Task: estimate the MACE-MPA-0 (machine-learned potential) result for La4Y2O9 (R3, No. 146).
Answer: C11 188.7 GPa, C12 126.1 GPa, C13 77.41 GPa, C33 134.2 GPa and C44 58.54 GPa